Formula & Space group & Case & Functional & Remark & Result \\
\hline
TaWSe2Te2 & P3m1 & +0.5% biaxial strain in the (0001) plane & rVV10 & without LO-TO splitting & highest-frequency Γ mode without LO–TO splitting 253 cm⁻¹ \\
Ba2CuO2F & R-3m & - & SevenNet-l3i5 (machine-learned potential) & - & compression modulus 41 GPa \\
TiIn intermetallic & P4/mmm & on the lattice of MnIn & HSE06 & - & N(E) within ~0.2 eV of EF 0.557 states/eV per atom; ⟨vF⟩ 5.148 10⁵ m/s \\
CsKCd2OSe2 & Cm & - & HSE06 & - & maximum zone-centre phonon frequency ω_max of the modelled cell 567.8 cm⁻¹; ΔH_mix relative to Cs2Cd2OSe2 (C2/m) and K2Cd2OSe2 (C2/m) 6.586 meV per atom \\
ordered Sc2Si0.5Ge0.5S & I-4m2 & on the lattice of Y4SiGeS2 & PBEsol & doubtful & ρ(300 K) 59.6 uOhm cm \\
Mg4SiGeO8 & F-43m & - & PBEsol & - & mean atomic volume 9.8 Å^3/atom \\
ordered PbSi0.5Ge1.5 & P3m1 & - & HSE03 & - & mean atomic volume 28.2 Å^3/atom \\
InCuSb & F-43m & on the lattice of AgCuSb & LDA (VWN) & doubtful & N(E) within ~0.2 eV of EF 0.392 states/eV per atom; ⟨vF⟩ 10.29 10⁵ m/s \\